Calculated properties

At the transition-state theory on RPBE with r2SCAN+rVV10's prefactor level, a single Co adatom on Cu(111) under 1.5% of biaxial tension (remark: not checked against measurements; only a scale, as the barrier is under 3 kT) shows a hop frequency per pathway in the easiest direction at 25 °C of 3.5e+11 s⁻¹, a hop frequency per pathway in the easiest direction at 100 °C of 5e+11 s⁻¹, a hop frequency per pathway in the easiest direction at 250 °C of 7.6e+11 s⁻¹ and a hop frequency per pathway in the easiest direction at 400 °C of 9.6e+11 s⁻¹.